With r²SCAN, we obtain for a Ga atom (bonded to 4 O at 1.77 to 1.91 Å) in Ga-Zn-O in the amorphous phase (Ga:Zn at. ratio 1:1) (quenched sample no. 8, free of defects) (remark: such values missed their lab check; a learned potential made the glass) a NQCC C_Q for Ga-71 of -17.3 MHz and a quadrupolar asymmetry of 0.65.
Calculations on a Ga atom (bonded to 4 O; 3.84 Å from the defect) at an O vacancy with one H 2.9 Å away (charge -1; as H on metal; the missing O was bonded to 1 In, 1 Ga and 2 Zn; the metals nearest to the vacant site are Ga at 1.7 Å, In at 1.9 Å, Zn at 2.2 Å, Zn at 2.3 Å and In at 3.6 Å) in a-In–Ga–Zn–O with cation ratio In:Ga:Zn = 3:2:1 with LAK on r2SCAN geometries (remark: such values missed their lab check; a learned potential made the glass; it may ionize in a larger cell; metals trap two of the electrons, and in HSE06 such forms are almost never as stable as charge +1) yield a NQCC C_Q for Ga-71 of 13.3 MHz.
With LAK on r2SCAN geometries, we obtain for a Ga atom (with a share of the trapped electrons; neighbours O at 1.90, 1.93 and 2.04 Å; nearest metal Ga at 2.51 Å; 2.11 Å from the defect) at an O vacancy holding one H (charge -1; as H on metal; the missing O was bonded to 3 Ga; nearest metals Ga at 1.6 Å, Ga at 2.1 Å, Ga at 2.2 Å, Zn at 3.2 Å and Ga at 3.6 Å) in Ga-Zn-O in the amorphous phase (Ga:Zn at. ratio 5:1) (remark: such values missed their lab check; a learned potential made the glass; metals trap two of the electrons) a NQCC C_Q for Ga-71 of 34.3 MHz and a quadrupolar asymmetry of 0.28.
Calculations on a Ga atom (bonded to 4 O; 2.24 Å from the defect) at an O vacancy holding one H (charge -1; as H on metal; the missing O was bonded to 1 In, 1 Ga and 1 Zn; nearest metals Ga at 1.5 Å, Zn at 1.7 Å, In at 2.3 Å, Zn at 3.0 Å and Zn at 3.3 Å) in InGaZnO4 in a low-density amorphous state at 5.24 g/cm³ with r²SCAN (remark: such values missed their lab check; a learned potential made the glass; it may ionize in a larger cell; metals trap two of the electrons, and in HSE06 such forms are almost never as stable as charge +1) yield a NQCC C_Q for Ga-71 of 12.7 MHz and a quadrupolar asymmetry of 0.80.
Calculations on a Ga atom (bonded to 4 O at 1.83 to 1.90 Å) in amorphous In-Ga oxide (In:Ga = 1:2) (defect-free, quenched sample 5) with r²SCAN (remark: such values missed their lab check; a learned potential made the glass) yield a NQCC C_Q for Ga-71 of 9.8 MHz and a quadrupolar asymmetry of 0.28.
With r²SCAN, we obtain for a Ga atom (bonded to 4 O at 1.87 to 1.89 Å) in a-In–Ga–Zn–O with cation ratio In:Ga:Zn = 2:3:1 (quenched sample no. 3, free of defects) (remark: such values missed their lab check; a learned potential made the glass) a NQCC C_Q for Ga-71 of 13.4 MHz and a quadrupolar asymmetry of 0.55.
With HSE06 on r2SCAN geometries, we obtain for a Ga atom (neighbours O at 1.84, 1.86 and 1.89 Å; H at 1.56 Å; nearest metal Zn at 2.77 Å; 1.56 Å from the defect) at an O vacancy with one H 3.8 Å away (charge -1; as H on metal; the missing O was bonded to 2 Ga and 1 Zn; the metals nearest to the vacant site are Zn at 1.7 Å, Ga at 1.8 Å, Zn at 2.1 Å, Zn at 2.4 Å and Zn at 2.8 Å) in Ga-Zn-O in the amorphous phase (Ga:Zn at. ratio 1:2) (remark: such values missed their lab check; a learned potential made the glass; metals trap two of the electrons, and in HSE06 such forms are almost never as stable as charge +1; the sign means little, as η is near 1) a NQCC C_Q for Ga-71 of 25.7 MHz and a quadrupolar asymmetry of 0.89.
With r²SCAN, we obtain for a Ga atom (bonded to 4 O; 3.43 Å from the defect) at interstitial H (charge -1; as H on metal; nearest metals Ga at 1.6 Å, Ga at 2.1 Å, In at 3.1 Å, Ga at 3.3 Å and Ga at 3.4 Å) in amorphous In-Ga-Zn oxide (In:Ga:Zn = 1:4:1) (remark: such values missed their lab check; a learned potential made the glass; usually not the lowest form at this charge; includes a lasting rearrangement of the glass) a NQCC C_Q for Ga-71 of 12.7 MHz and a quadrupolar asymmetry of 0.57.
Calculations on a Ga atom (bonded to 5 O; 3.74 Å from the defect) at interstitial H (charge +1; as a hydroxyl; nearest metals Ga at 2.4 Å, Ga at 2.5 Å, Ga at 2.7 Å, Ga at 2.7 Å and In at 3.5 Å) in In-Ga-O in the amorphous phase (In:Ga at. ratio 1:5) with HSE06 on r2SCAN geometries (remark: such values missed their lab check; a learned potential made the glass; includes a lasting rearrangement of the glass) yield a NQCC C_Q for Ga-71 of -23.9 MHz.
Calculations on a Ga atom (bonded to 5 O; 3.97 Å from the defect) at interstitial H (charge +1; as a hydroxyl; nearest metals Ga at 2.4 Å, Ga at 2.4 Å, Zn at 2.6 Å, Zn at 2.7 Å and In at 2.8 Å) in a-In–Ga–Zn–O with cation ratio In:Ga:Zn = 1:2:1 with r²SCAN (remark: such values missed their lab check; a learned potential made the glass) yield a NQCC C_Q for Ga-71 of 16.3 MHz and a quadrupolar asymmetry of 0.82.
With HSE06 on r2SCAN geometries, we obtain for a Ga atom (neighbours O at 1.82, 1.83, 1.84 and 1.98 Å; nearest metal Ga at 2.78 Å; 1.79 Å from the defect) at an O vacancy (charge +2; the missing O was bonded to 1 In and 2 Ga; nearest metals Ga at 1.8 Å, In at 2.4 Å, Ga at 2.7 Å, Ga at 3.2 Å and In at 3.6 Å) in a-In–Ga–Zn–O with cation ratio In:Ga:Zn = 1:1:2 (remark: such values missed their lab check; a learned potential made the glass) a NQCC C_Q for Ga-71 of 28.5 MHz and a quadrupolar asymmetry of 0.41.
Calculations on a Ga atom (bonded to 4 O; 3.54 Å from the defect) at an O vacancy with one H 3.4 Å away (charge +1; as H on metal; the missing O was bonded to 2 Ga and 1 Zn; the metals nearest to the vacant site are Ga at 1.7 Å, Ga at 2.0 Å, Zn at 2.1 Å, Ga at 3.3 Å and Zn at 3.4 Å) in Ga-Zn-O in the amorphous phase (Ga:Zn at. ratio 2:1) with r²SCAN (remark: such values missed their lab check; a learned potential made the glass) yield a NQCC C_Q for Ga-71 of -20.9 MHz and a quadrupolar asymmetry of 0.68.
With r²SCAN, we obtain for a Ga atom (bonded to 4 O at 1.82 to 1.93 Å) in In-Ga-O in the amorphous phase (In:Ga at. ratio 2:1) (quenched sample no. 4, free of defects) (remark: such values missed their lab check; a learned potential made the glass) a NQCC C_Q for Ga-71 of -17.9 MHz and a quadrupolar asymmetry of 0.41.
Calculations on a Ga atom (bonded to 4 O; 3.68 Å from the defect) at an O vacancy (charge 0; the missing O was bonded to 2 Ga and 1 Zn; nearest metals Ga at 1.0 Å, Ga at 2.0 Å, Zn at 2.4 Å, Zn at 3.1 Å and Zn at 3.6 Å) in amorphous In-Ga-Zn oxide (In:Ga:Zn = 1:3:6) with HSE06 on r2SCAN geometries (remark: such values missed their lab check; a learned potential made the glass) yield a NQCC C_Q for Ga-71 of -12.3 MHz.
With r²SCAN, we obtain for a Ga atom (bonded to 5 O at 1.89 to 1.96 Å) in a-Ga2O3 (quenched sample no. 8, free of defects) (remark: such values missed their lab check; a learned potential made the glass) a NQCC C_Q for Ga-71 of -17.5 MHz and a quadrupolar asymmetry of 0.12.
With LAK on r2SCAN geometries, we obtain for a Ga atom (bonded to 4 O; 3.73 Å from the defect) at an O vacancy holding one H (charge -1; as H on metal; the missing O was bonded to 1 In and 2 Ga; nearest metals Ga at 1.6 Å, Ga at 1.6 Å, In at 2.3 Å, In at 3.4 Å and Ga at 3.6 Å) in amorphous In-Ga oxide (In:Ga = 1:1) (remark: such values missed their lab check; a learned potential made the glass; metals trap two of the electrons, and in HSE06 such forms are almost never as stable as charge +1) a NQCC C_Q for Ga-71 of 22.9 MHz.
Calculations on a Ga atom (with a share of the trapped electrons; neighbours O at 1.81, 1.86 and 1.89 Å; nearest metal In at 2.66 Å; 2.52 Å from the defect) at an O vacancy holding one H (charge -1; as H on metal; the missing O was bonded to 1 In, 1 Ga and 1 Zn; nearest metals Zn at 1.5 Å, In at 2.1 Å, Ga at 2.5 Å, Zn at 3.3 Å and Zn at 3.4 Å) in a-In–Ga–Zn–O with cation ratio In:Ga:Zn = 5:1:3 with LAK on r2SCAN geometries (remark: such values missed their lab check; a learned potential made the glass; it may ionize in a larger cell; metals trap two of the electrons, and in HSE06 such forms are almost never as stable as charge +1) yield a NQCC C_Q for Ga-71 of -14.1 MHz and a quadrupolar asymmetry of 0.80.
With r²SCAN, we obtain for a Ga atom (bonded to 4 O; 2.91 Å from the defect) at an O vacancy holding one H (charge +1; as H on metal; the missing O was bonded to 3 In and 1 Zn; nearest metals In at 2.1 Å, In at 2.2 Å, Zn at 2.2 Å, In at 2.4 Å and Ga at 2.9 Å) in a-In–Ga–Zn–O with cation ratio In:Ga:Zn = 3:1:1 (remark: such values missed their lab check; a learned potential made the glass) a NQCC C_Q for Ga-71 of -13.2 MHz and a quadrupolar asymmetry of 0.26.
Calculations on a Ga atom (bonded to 4 O; 3.29 Å from the defect) at interstitial H (charge +1; as a hydroxyl; nearest metals Zn at 2.3 Å, Ga at 2.4 Å, Zn at 2.5 Å, Ga at 2.6 Å and Zn at 3.1 Å) in amorphous In-Ga-Zn oxide (In:Ga:Zn = 1:1:4) with r²SCAN (remark: such values missed their lab check; a learned potential made the glass; includes a lasting rearrangement of the glass) yield a NQCC C_Q for Ga-71 of 11.4 MHz and a quadrupolar asymmetry of 0.74.
With LAK on r2SCAN geometries, we obtain for a Ga atom (with a share of the trapped electrons; neighbours O at 1.83, 1.94 and 1.98 Å; nearest metal In at 2.72 Å; 3.02 Å from the defect) at an O vacancy (charge 0; the missing O was bonded to 2 In, 1 Ga and 1 Zn; nearest metals In at 2.3 Å, In at 2.4 Å, Zn at 2.5 Å, Ga at 3.0 Å and Zn at 3.2 Å) in a-In–Ga–Zn–O with cation ratio In:Ga:Zn = 2:1:3 (remark: such values missed their lab check; a learned potential made the glass) a NQCC C_Q for Ga-71 of 26.1 MHz and a quadrupolar asymmetry of 0.78.
With HSE06 on r2SCAN geometries, we obtain for a Ga atom (bonded to 4 O; 3.64 Å from the defect) at interstitial H (charge -1; as H on metal; nearest metals Zn at 1.6 Å, Ga at 1.9 Å, Ga at 2.7 Å, Zn at 2.7 Å and Zn at 3.6 Å) in a-In–Ga–Zn–O with cation ratio In:Ga:Zn = 1:3:2 (remark: such values missed their lab check; a learned potential made the glass; usually not the lowest form at this charge) a NQCC C_Q for Ga-71 of 9.1 MHz.
Calculations on a Ga atom (bonded to 5 O at 1.85 to 2.29 Å) in amorphous Ga-Zn oxide (Ga:Zn = 1:5) (defect-free, quenched sample 6) with r²SCAN (remark: such values missed their lab check; a learned potential made the glass) yield a NQCC C_Q for Ga-71 of -13.5 MHz and a quadrupolar asymmetry of 0.88.